{"formula": "Sr2BiBr", "sg": "R-3m", "xc": "r2SCAN+rVV10", "theoretical E_g [eV]": 0.94}
{"formula": "KFe(SeO3)2", "sg": "P-3m1", "xc": "r2SCAN+U", "ΔH_f [eV atom⁻¹]": -1.34}
{"formula": "Be7GeN6", "sg": "No. 21", "case": "temperature: 300, mass of: Ge, mass: 28.1", "xc": "Boltzmann equation in r2SCAN, with Ge's mass set to 28.1", "κ_l,avg (300 K, BTE, r2SCAN, mass of one element modified) [W m⁻¹ K⁻¹]": 45.16, "largest principal value of the r2SCAN BTE lattice thermal conductivity tensor at 300 K with the mass of one element artificially altered [W m⁻¹ K⁻¹]": 48.88, "lowest directional κ_L at 300 K (r2SCAN, phonon BTE, mass of one element altered) [W m⁻¹ K⁻¹]": 41.28, "r2SCAN-BTE phonon thermal conductivity anisotropy factor (highest/lowest direction) at 300 K after changing the atomic mass of one element": 1.18, "κ_lat (avg., isotopically pure, 300 K, r2SCAN-BTE, mass of one element modified) [W m⁻¹ K⁻¹]": 45.93, "r²SCAN BTE mode-averaged phonon linewidth normalized by frequency at 300 K with mass substitution on one element [%]": 0.56}
{"formula": "pyrochlore lutetium stannate", "xc": "HSE", "mean atomic volume [Å3/atom]": 12.4}
{"formula": "Sn5TeS4", "sg": "Cc", "xc": "HSE", "theoretical E_g [eV]": 1.41}
{"formula": "Ru2Ir3Be", "sg": "No. 123", "xc": "r²SCAN", "magnetization M [μB/atom]": 0.00}
{"formula": "Sm6MoO12", "sg": "No. 148", "case": "temperature: 300", "xc": "Boltzmann equation in PET-OMat, on a structure that the potential relaxed and DFT didn't", "off-diagonal share of the lattice thermal conductivity at 300 K in an MLIP-based BTE calculation [%]": 16.07, "fraction of the scattering of heat-carrying phonons arising from four-phonon (4ph) processes at 300 K in a Boltzmann transport calculation with a machine learning interatomic potential (MLIP) [%]": 7.7, "MFP below which phonons contribute 50% of κ_lat at 300 K (ML potential, BTE) [nm]": 39.7, "a-axis lattice thermal conductivity at 300 K (BTE, machine-learned potential) [W m⁻¹ K⁻¹]": 2.76, "MLIP-based phonon thermal conductivity in the b direction at 300 K from Boltzmann transport theory [W m⁻¹ K⁻¹]": 2.76, "κ_L along c at 300 K (MLIP-BTE) [W m⁻¹ K⁻¹]": 3.08}
{"formula": "Zn3Ti4Mo3O20", "sg": "P2/c", "case": "gap: own, wavelength: 589, thickness: 500", "xc": "r2SCAN with independent particles and r2SCANh's gap, at long wavelengths", "independent-particle refractive index in the long-wavelength limit": 2.41, "Δn(ω→0) in the IPA": 0.193}
{"formula": "CeHfSbO6", "sg": "P-31c", "xc": "HSE", "ΔH_f [eV atom⁻¹]": -2.81}
{"formula": "dichromium carbide", "sg": "No. 60", "xc": "r²SCAN", "mass density [g/cm³]": 6.08, "energy relative to competing phases [meV atom⁻¹]": 5, "cohesive energy (E_coh) [eV atom⁻¹]": 4.86, "N(E_F) [per eV per atom]": 0.49}
{"formula": "ZrNbO3N", "sg": "No. 29", "xc": "HSEsol", "mean atomic volume [Å3/atom]": 10.5}
{"formula": "skippenite (Bi2TeSe2)", "sg": "No. 166", "xc": "r²SCAN", "mass density [g/cm³]": 7.25, "energy relative to competing phases [meV atom⁻¹]": 41, "cohesive energy (E_coh) [eV atom⁻¹]": 2.72, "experiment": "density 7.94 g/cm³ (skippenite, calculated from X-ray cell)"}
{"formula": "KSn2Br5", "sg": "No. 140", "case": "(114) slab", "xc": "r2SCAN+rVV10", "surface energy per unit area [J m-2]": 0.21}
{"formula": "ZrVO3", "sg": "No. 161", "xc": "r2SCAN+U with independent particles and r2SCAN+U's gap, at 589 nm", "Δn at 589 nm (for hν < direct E_g)": 0.224, "sub-direct-gap refractive index n(589 nm)": 2.96}
{"formula": "hcp elemental silver", "case": "(20-21) slab", "xc": "r²SCAN", "work function Φ [eV]": 4.28, "experiment": "Ag (Fm-3m): work function 4.74 eV"}
{"formula": "FeCrO3", "sg": "No. 161", "xc": "r2SCAN+U with independent particles and r2SCAN+U's gap, at 589 nm", "Δn at 589 nm (for hν < direct E_g)": 0.039, "sub-direct-gap refractive index n(589 nm)": 2.78}
{"formula": "Zr3Al2SiC5", "sg": "No. 186", "xc": "r2SCAN+rVV10", "theoretical E_g [eV]": 0.00}
{"formula": "samarium disulfide", "sg": "No. 71", "xc": "r²SCAN", "mass density [g/cm³]": 4.92, "experiment": "SmS2 (cubic): density 5.66 g/cm³"}
{"formula": "Al19CrO30", "sg": "No. 1", "xc": "r2SCAN+U", "remark": "the magnetic order is undecided", "magnetization M [μB/atom]": 0.06}
{"formula": "MgSb2Se2S2", "sg": "C2/m", "xc": "r²SCAN", "ΔH_f [eV atom⁻¹]": -0.69}
{"formula": "CaAg11Al", "sg": "C2/m", "xc": "r²SCAN", "bulk resistivity at room temperature [micro-ohm cm]": 10.1}
{"formula": "AcSbTe", "sg": "No. 129", "xc": "r2SCAN+rVV10", "Sb EFG V_zz [10²¹ V/m²]": -51.93, "Sb quadrupolar asymmetry parameter η_Q": 0.00, "¹²¹Sb NQR frequency ν_2 (±3/2 ↔ ±5/2) [MHz]": 204.6}
{"formula": "GaV(BO3)2", "sg": "R-3", "xc": "r²SCAN", "bulk modulus K [GPa]": 211}
{"formula": "Ta5W2Mo2B2", "sg": "Cmmm", "case": "(111) surface", "xc": "r²SCAN", "work function Φ [eV]": 4.70}
{"formula": "LiCdSb", "sg": "F-43m", "case": "(110) surface", "xc": "r²SCAN", "ionization potential [eV]": 4.19}
{"formula": "BaZn2O3", "sg": "No. 71", "case": "(112) slab", "xc": "r²SCAN", "surface energy per unit area [J m-2]": 0.93}
{"formula": "TaW", "sg": "No. 65", "case": "(010) slab", "xc": "r²SCAN", "surface energy per unit area [J m-2]": 3.14}
{"formula": "ordered W0.5Mo0.5F3", "sg": "No. 148", "xc": "r2SCAN+U+rVV10", "mean atomic volume [Å3/atom]": 13.6}
{"formula": "CoRuPS", "sg": "No. 31", "xc": "r²SCAN", "maximum local moment m_max [μB]": 1.31, "saturation magnetic polarisation J_s [T]": 0.00, "unsigned degree of spin polarisation at E_F [%]": 0.00, "ferromagnetic stabilization energy relative to the lowest competing magnetic order [meV per magnetic atom]": -107}
{"formula": "YNbB4", "sg": "No. 191", "xc": "r²SCAN", "mass density [g/cm³]": 5.94, "energy relative to competing phases [meV atom⁻¹]": 49, "cohesive energy (E_coh) [eV atom⁻¹]": 6.63, "N(E_F) [per eV per atom]": 0.15}
{"formula": "MgZn2P2", "sg": "No. 164", "xc": "DD-r2SCANH with spin-orbit coupling", "DD-r²SCANH direct–fundamental gap difference E_g,dir − E_g [eV]": 0.83}
{"formula": "ZnInNS", "sg": "Pmn21", "xc": "HSE", "min[E_CB2(k) − E_CB1(k)] for k near the CBM (HSE06, up to 5 eV) [eV]": 2.34}